According to r2SCAN-D4/SMD//B3LYP-D4, HF$_2$⁻-mediated Si–O bond scission in the SiO$_2$ model cluster Si(OH)$_3$-OSi(OH)$_3$ in water (no further explicit waters, etchant at 1 mol/L, associative path) (remark: this method missed its lab check; with so few waters the separated reactants lie too high, so the etchant seems too reactive) has a Gibbs energy of activation at 25 °C taken as the largest increase from the reactants or any preceding minimum of 46.0 kJ/mol and a log10 of the reaction rate per bond in 1/s from the Eyring equation at 25 °C with 1 M etchant of 4.7. According to PBE0-D3(BJ)/SMD//B3LYP-D4, the oxidation by aqueous H$_2$O$_2$ of the Si–Si bond in silicon modeled as a Si(SiH$_3$)(OH)$_2$–SiH$_3$ cluster (explicit solvation by 3 extra waters, 1 molar etchant, oxidation in more than one elementary step) (remark: this method missed its lab check) has a Gibbs energy of activation at 25 °C taken as the largest increase from the reactants or any preceding minimum of 78.3 kJ/mol and a log10 of the reaction rate per bond in 1/s from the Eyring equation at 25 °C with 1 M etchant of -0.9. According to PBE0-D3(BJ)/SMD//B3LYP-D4, the aqueous cleavage of the Sn-O bond of Sn(OH)3-OIn(OH)2(H2O) (a cluster model of an oxide of In, Ga, Zn or Sn, such as IGZO or ITO) by HF with H3O⁺ (microsolvated by 3 additional waters, etchant at 1 mol L⁻¹ with its components already associated, alternative to the lowest-energy path found, new group first adds to the metal) (remark: this method missed its lab check; the metal has fewer neighbors than in many solids, so may react far more easily than its film; the metal may hold too few waters; ωB97M-V's barriers on metals are below measured ones; forms with a further bridge, which can be much lower, were left out) has a Gibbs energy of activation at 25 °C taken as the largest increase from the reactants or any preceding minimum of 53.6 kJ/mol. At the ωB97M-V/C-PCM//B3LYP-D4 level, the aqueous cleavage of the Si-N bond of Si(NH2)3-N(SiH3)2 (a cluster model of silicon nitride) by water (helped by NH4⁺) (3 extra explicit H2O, [etchant] = 1 M, associative alternative to the lowest pathway found) (remark: this method missed its lab check; ωB97M-V's Si-N barriers are far below those from measured etch rates) shows a Gibbs energy of activation at 25 °C taken as the largest increase from the reactants or any preceding minimum of 97.8 kJ/mol. According to r2SCAN-D4/SMD//B3LYP-D4, the breaking of the Si-O bond in a cluster model of SiO$_2$, Si(OSiH$_3$)(OH)$_2$-OSiH$_3$, by H$_3$PO$_4$ with H$_3$O⁺ participation in the aqueous phase (3 more waters included explicitly, 1 mol dm⁻³ etchant with its components already associated, proceeds associatively, not by the lowest path found) (remark: this method missed its lab check) has a Gibbs energy of activation at 25 °C taken as the largest increase from the reactants or any preceding minimum of 66.9 kJ/mol. At the ωB97M-V/C-PCM//B3LYP-D4 level, the aqueous cleavage of the Si-Si bond of Si(SiH3)(SnH3)(OH)-SiH3 (a cluster model of SiGeSn) by HF (3 further explicit waters, etchant at 1 mol/L, associative path) (remark: this method missed its lab check; a structure keeps a stray imaginary mode) shows a Gibbs energy of activation at 25 °C taken as the largest increase from the reactants or any preceding minimum of 109.0 kJ/mol and a log10 of the reaction rate per bond in 1/s from the Eyring equation at 25 °C with 1 M etchant of -6.3. According to ωB97M-V/SMD//B3LYP-D4, the aqueous cleavage of the Si-O bond of Si(OH)3-OAl(OH)2(H2O) (a cluster model of a silicate of Al) by acid hydrolysis with H3O⁺ (3 further explicit waters, etchant at 1 mol/L, associative path) (remark: this method missed its lab check; the metal has fewer neighbors than in many solids, so may react far more easily than its film; the metal may hold too few waters; forms with a further bridge, which can be much lower, were left out) has a Gibbs energy of activation at 25 °C taken as the largest increase from the reactants or any preceding minimum of 76.7 kJ/mol and a log10 of the reaction rate per bond in 1/s from the Eyring equation at 25 °C with 1 M etchant of -0.6. According to PBE0-D3(BJ)/SMD//B3LYP-D4, NH$_3$ attack on a Ge(OH)$_3$-OGe(OH)$_3$ cluster representing GeO$_2$ with Ge–O bond rupture in aqueous medium (3 extra explicit H2O, [etchant] = 1 M, associative pathway) (remark: this method missed its lab check) has a Gibbs energy of activation at 25 °C taken as the largest increase from the reactants or any preceding minimum of 56.6 kJ/mol and a log10 of the reaction rate per bond in 1/s from the Eyring equation at 25 °C with 1 M etchant of 2.9. According to ωB97M-V/C-PCM//B3LYP-D4, the aqueous cleavage of the Ge-Ge bond of GeH2(GeH3)-GeH3 (a cluster model of germanium) by HF with H3O⁺ (microsolvated by 3 additional H2O, c(preassociated etchant) = 1 mol/L, direct path without an adduct) (remark: this method missed its lab check; ωB97M-V's barriers for Ge and SiGe are far above those from measured etch rates) has a Gibbs energy of activation at 25 °C taken as the largest increase from the reactants or any preceding minimum of 205.2 kJ/mol and a log10 of the per-bond transition state theory rate in s⁻¹ at 25 °C with 1 M preformed etchant complex of -23.2. According to ωB97M-V/SMD//B3LYP-D4, the aqueous cleavage of the Si-N bond of SiH2(NH2)-NHSiH3 (a cluster model of hydrogen-rich nitride or polysilazane) by HF (3 further explicit waters, etchant at 1 mol/L, associative path) (remark: this method missed its lab check; probably overstates the barrier, as another protonated group would leave first; ωB97M-V's Si-N barriers are far below those from measured etch rates) has a Gibbs energy of activation at 25 °C taken as the largest increase from the reactants or any preceding minimum of 65.0 kJ/mol, a log10 of the reaction rate per bond in 1/s from the Eyring equation at 25 °C with 1 M etchant of 1.4 and a log k$_2$ (Eyring, per bond, k$_2$ in M⁻¹ s⁻¹, 25 °C, infinite dilution) of 9.0. According to r2SCAN-D4/SMD//B3LYP-D4, the aqueous cleavage of the Sn-O bond of Sn(CH3)(OH)2-OSn(OH)2CH3 (a cluster model of a tin-oxo resist) by HF with H3O⁺ (pathway with the new ligand coordinating to the metal first, 3 additional explicit waters, preformed etchant complex at 1 mol/L) (remark: this method missed its lab check; the metal has fewer neighbors than in many solids, so may react far more easily than its film; the metal may hold too few waters; ωB97M-V's barriers on metals are below measured ones; forms with a further bridge, which can be much lower, were left out) has a Gibbs energy of activation at 25 °C taken as the largest increase from the reactants or any preceding minimum of 43.7 kJ/mol and a log10 of the per-bond transition state theory rate in s⁻¹ at 25 °C with 1 M preformed etchant complex of 5.1. At the PBE0-D3(BJ)/SMD//B3LYP-D4 level, the aqueous oxidation of the Si-H bond of Si(OSiH3)2(SiH3)-H (a cluster model of silicon's native oxide) by H2O2 (explicit solvation by 3 extra waters, 1 molar etchant, oxidation in more than one elementary step) (remark: this method missed its lab check) shows a Gibbs energy of activation at 25 °C taken as the largest increase from the reactants or any preceding minimum of 93.6 kJ/mol and a log10 of the reaction rate per bond in 1/s from the Eyring equation at 25 °C with 1 M etchant of -3.6.